DFT results

freestanding (001)-oriented HfO2 thin film 2 cation layers thick, cut from the ferroelectric orthorhombic Pca2_1 phase, P ∥ c, 2 H2O(ads) per face and 1 H⁺ transferred (+ face → − face) per 26 Å² cell by r²SCAN+rVV10 (remark: not checked against measurements) → average cation–H2O bond length for 1-fold coordinated H2O on the negative polar surface 2.27 Å, mean atoms-in-molecules (AIM) charge of H2O linked to 1 cation on the negatively poled face 0.00 e
freestanding (101)-oriented Hf0.5Zr0.5O2 thin film 8 cation layers thick, cut from the ferroelectric orthorhombic Pca2_1 phase, 3 H2O adsorbed for every 37 Å² of each face, alternately stacked Hf and Zr planes, polar direction parallel to c by r²SCAN+rVV10 (remark: not checked against measurements; it may have no barrier to the lower form; only metastable) → average cation–H2O bond length for 1-fold coordinated H2O on the negative polar surface 2.31 Å, mean atoms-in-molecules (AIM) charge of H2O linked to 1 cation on the negatively poled face 0.01 e
freestanding (100)-oriented ZrO2 thin film 6 cation layers thick, cut from the ferroelectric orthorhombic Pca2_1 phase, P ∥ c, 2 H2O(ads) per face, 26 Å² cell by r²SCAN+rVV10 (remark: not checked against measurements) → average bond length of surface H2O bonded to 1 metal atom 2.35 Å, ⟨q_Bader⟩ of μ_1-H2O at the surface 0.01 e
free-standing α-Al2O3(0001) slab (corundum, R-3c) with 8 cation layers, indexed in a 4.8 × 4.8 × 13.0 Å basis, double-sided HF adsorption, 2 per side per 20 Å² cell by r²SCAN+rVV10 (remark: not checked against measurements; sensitive to the arrangement of H) → average bond length of H2O bonded to 1 cation on the surface with the higher vacuum level 1.94 Å, average H2O Bader charge on the termination with the higher vacuum level (species bound to 1 cation) 0.00 e